Calculated properties

crystal & symmetry & case & experimental value & method & remark & result \\
\hline
Nb₃As & P4₂/n, no. 86 & - & - & r2SCAN+rVV10 & - & net magnetization 0.0 μB per atom \\
(10-11) Cs₆OCl₄ surface & R-3c, no. 167 & - & - & r2SCAN+rVV10 & - & surface energy γ 0.3 J/m^2 \\
Zr₄TiSiSb₂ & I4/mcm, no. 140 & - & - & r2SCAN+rVV10 & - & D_calc 7.09 g/cc; E_compound − E_competing phases -26 meV atom⁻¹; cohesive energy Ec 5.80 eV/atom; N(EF) 0.68 per eV per atom \\
DyMnAl & Imma, no. 74 & - & - & r2SCAN & 4f moments left out & net magnetization 0.0 μB per atom \\
Nb₁₀C₇ & C2/m, no. 12 & dilute-limit B incorporation & - & r2SCAN & - & ΔH_sol(B on C site) -0.88 eV; enthalpy of solution of B substituting for C at the solubility limit 0.54 eV; ΔV per B-for-C substitution 2.1 Å3 \\
K4Sn3Se8 & Ccce & - & K4Sn3Se8 (orthorhombic): density = 4.06 g/cm³ (directly measured density) & r2SCAN+rVV10 & - & D_calc 4.09 g/cc; E_compound − E_competing phases -1 meV atom⁻¹; cohesive energy Ec 3.31 eV/atom \\
Sn2Te5 & C2/m & - & - & r2SCAN & - & D_calc 5.64 g/cc; E_compound − E_competing phases 58 meV atom⁻¹; cohesive energy Ec 2.64 eV/atom \\
Li2Au4In3 & C2/m & (11-3) surface & - & r2SCAN & - & surface energy γ 0.6 J/m^2 \\
LuScSiO₅ & C2/c, no. 15 & - & - & r2SCAN & - & D_calc 5.46 g/cc; E_compound − E_competing phases 36 meV atom⁻¹; cohesive energy Ec 6.97 eV/atom \\
Hg8Cd3RuTe12 & P1 & - & - & r2SCAN+rVV10 & - & D_calc 7.28 g/cc; E_compound − E_competing phases 105 meV atom⁻¹; cohesive energy Ec 2.11 eV/atom; N(EF) 0.06 per eV per atom \\
Ta₂Mo₂O₁₁ & R-3m, no. 166 & - & - & r2SCAN+D4 & - & mean atomic volume 15 Å3/atom \\
(10-1) HfTi₅C₃ surface & C2/m, no. 12 & - & - & r2SCAN & - & surface energy γ 2.6 J/m^2 \\
Ni₂HfSi & P6₃/mmc, no. 194 & - & - & PBEsol & - & theoretical band gap 0.0 eV \\
Zn₃Mo₂O₉ & P2₁/m, no. 11 & Oᵢ & - & r2SCAN, against HSE06's band edges & - & energy of the defect's acceptor level (E_VBM = 0) 2.17 eV; deepest defect energy level (above the VBM or below the CBM, whichever is closer) 2.24 eV \\
Bi₄InSe₅S₂ & C2/m, no. 12 & - & - & r2SCAN+rVV10 & - & E_f -0.4 eV/atom \\
Fe₇In(PO₄)₈ & P1, no. 1 & - & - & r2SCAN+U & - & E_f -2.2 eV/atom \\